{"compound": "cubic GaMn₄Hf", "space_group": "F4̄3m", "system": "Ge incorporated on the Ga sublattice (GeGa), on 1 of 4 sublattice sites", "method": "PBEsol+DMFT", "remark": "doubtful: the result may owe much to the strain of another method's geometry", "largest screened d-shell local moment in the paramagnetic phase [μB]": 1.481, "largest instantaneous d-electron local moment [μB]": 2.506}
{"compound": "orthorhombic CuRuO₄", "space_group": "Pnc2", "system": "Fe incorporated on the Ru sublattice (FeRu), on 1 of 4 sublattice sites", "method": "PBEsol+DMFT", "largest screened d-shell local moment in the paramagnetic phase [μB]": 2.737, "largest instantaneous d-electron local moment [μB]": 3.061}
{"compound": "cubic CoIrMnGe", "space_group": "F4̄3m", "method": "PBEsol+DMFT", "largest screened d-shell local moment in the paramagnetic phase [μB]": 3.594, "largest instantaneous d-electron local moment [μB]": 3.747}
{"compound": "monoclinic Mo₂WSn₂S₁₀", "space_group": "Cm", "system": "2D form, 1-layer-thick film", "method": "PBEsol+DMFT", "largest screened d-shell local moment in the paramagnetic phase [μB]": 0.045, "largest instantaneous d-electron local moment [μB]": 1.732}
{"compound": "tetragonal Ir₂CoFe₁₃", "space_group": "P4/mmm", "method": "PBEsol+DMFT", "largest screened d-shell local moment in the paramagnetic phase [μB]": 2.220, "largest instantaneous d-electron local moment [μB]": 2.577}
{"compound": "TaFe4In", "space_group": "F-43m", "system": "neutral In-on-Ta antisite, 24-atom cell", "method": "PBEsol+DMFT", "largest screened d-shell local moment in the paramagnetic phase [μB]": 1.405, "largest instantaneous d-electron local moment [μB]": 2.175}
{"compound": "cubic GaCoRuMn (110) surface", "space_group": "F4̄3m", "system": "thickness t = 4.1 Å", "method": "PBEsol+DMFT", "largest screened d-shell local moment in the paramagnetic phase [μB]": 4.011, "largest instantaneous d-electron local moment [μB]": 4.091}
{"compound": "tetragonal SnIr₂Ti₂", "space_group": "P4/mbm", "system": "neutral Ti-site vacancy (VTi), 30 atoms per supercell", "method": "PBEsol+DMFT", "largest screened d-shell local moment in the paramagnetic phase [μB]": 0.107, "largest instantaneous d-electron local moment [μB]": 1.570}
{"compound": "Mn8BeSn15", "space_group": "Imm2", "method": "PBEsol+DMFT", "largest screened d-shell local moment in the paramagnetic phase [μB]": 2.159, "largest instantaneous d-electron local moment [μB]": 2.738}
{"compound": "hexagonal Fe₅Si₃", "space_group": "P6₃/mcm", "system": "Nb incorporated on the Si sublattice (NbSi), on 1 of 12 sublattice sites", "method": "PBEsol+DMFT", "remark": "doubtful: the cells may differ in a second way, such as a distortion that only some of them made, so their differences needn't come from the stated change", "largest screened d-shell local moment in the paramagnetic phase [μB]": 1.722, "largest instantaneous d-electron local moment [μB]": 2.296}
{"compound": "orthorhombic FeTlBr₃", "space_group": "Pnma", "method": "PBEsol+DMFT", "largest screened d-shell local moment in the paramagnetic phase [μB]": 3.852, "largest instantaneous d-electron local moment [μB]": 3.872}
{"compound": "rhombohedral VTi₃CN₃", "space_group": "R3m", "method": "PBEsol+DMFT", "largest screened d-shell local moment in the paramagnetic phase [μB]": 0.315, "largest instantaneous d-electron local moment [μB]": 1.825}
{"compound": "D03-ordered triiron aluminide", "system": "Hf incorporated on the Al sublattice (HfAl), on 1 of 8 sublattice sites", "method": "PBEsol+DMFT", "largest screened d-shell local moment in the paramagnetic phase [μB]": 2.336, "largest instantaneous d-electron local moment [μB]": 2.624}
{"compound": "L12 Fe3Ga", "space_group": "Pm-3m", "system": "W substituting for Fe, 1 in 24", "method": "PBEsol+DMFT", "largest screened d-shell local moment in the paramagnetic phase [μB]": 1.939, "largest instantaneous d-electron local moment [μB]": 2.383}
{"compound": "orthorhombic silicon diselenide", "space_group": "Ibam", "system": "Cu incorporated on the Si sublattice (CuSi), on 1 of 12 sublattice sites", "method": "PBEsol+DMFT", "largest screened d-shell local moment in the paramagnetic phase [μB]": 0.018, "largest instantaneous d-electron local moment [μB]": 0.360}
{"compound": "orthorhombic Ni₃PtFe₃Mn", "space_group": "Imm2", "method": "PBEsol+DMFT", "largest screened d-shell local moment in the paramagnetic phase [μB]": 3.117, "largest instantaneous d-electron local moment [μB]": 3.393}
{"compound": "orthorhombic FeSc₃C₃", "space_group": "Cmcm", "method": "PBEsol+DMFT", "largest screened d-shell local moment in the paramagnetic phase [μB]": 0.436, "largest instantaneous d-electron local moment [μB]": 1.745}
{"compound": "cubic Rh₇Mg₄As₆", "space_group": "Im3̄m", "system": "Zn incorporated on the Mg sublattice (ZnMg), on 1 of 8 sublattice sites", "method": "PBEsol+DMFT", "largest screened d-shell local moment in the paramagnetic phase [μB]": 0.086, "largest instantaneous d-electron local moment [μB]": 1.168}
{"compound": "tetragonal Co₄Rh", "space_group": "I4/mmm", "method": "PBEsol+DMFT", "largest screened d-shell local moment in the paramagnetic phase [μB]": 0.773, "largest instantaneous d-electron local moment [μB]": 1.642, "quasiparticle mass renormalisation": 2.172}
{"compound": "rhombohedral RhKF₆", "space_group": "R3̄", "method": "PBEsol+DMFT", "largest screened d-shell local moment in the paramagnetic phase [μB]": 1.672, "largest instantaneous d-electron local moment [μB]": 2.035}
{"compound": "MnAg3Se4", "space_group": "I-42m", "system": "Fe substituting for Mn, 1 in 4", "method": "PBEsol+DMFT", "largest screened d-shell local moment in the paramagnetic phase [μB]": 3.328, "largest instantaneous d-electron local moment [μB]": 3.591}
{"compound": "tetragonal NaCoBa₂N", "space_group": "P4/mmm", "method": "PBEsol+DMFT", "largest screened d-shell local moment in the paramagnetic phase [μB]": 0.825, "largest instantaneous d-electron local moment [μB]": 1.706, "quasiparticle mass renormalisation": 1.956}
{"compound": "cubic Nb₄Ba₃O₁₂", "space_group": "Im3̄m", "method": "PBEsol+DMFT", "largest screened d-shell local moment in the paramagnetic phase [μB]": 0.111, "largest instantaneous d-electron local moment [μB]": 1.420}
{"compound": "tetragonal Pt₃Co₂", "space_group": "I4/mmm", "system": "Fe incorporated on the Co sublattice (FeCo), on 1 of 10 sublattice sites", "method": "PBEsol+DMFT", "largest screened d-shell local moment in the paramagnetic phase [μB]": 2.699, "largest instantaneous d-electron local moment [μB]": 2.904}